First-principles data

Q: What does GFN1-xTB (tight binding) give for TiO2 (P3_121, #152) (uniaxial strain ∥ [11-20]: +1%, transverse dimensions constant)?
A: The electron effective mass is 2.01 m_e.
Experiment gives unstrained TiO2 (anatase, I41/amd) an electron mass of 1 m_e (single crystal).

Q: What does DFT (PBEsol) give for RbScTi2O6 (I-42m, #121) (at a pressure of 10 GPa)?
A: The electron effective mass is 1.23 m_e.

Q: What does revPBE+SOC give for Ag2ClI (P3m1)?
A: The electron effective mass is 0.23 m_e.

Task: estimate the PBE+D3(BJ) result for PbZrO2I2 (P4mm, #99).
Answer: electron effective mass 0.86 m_e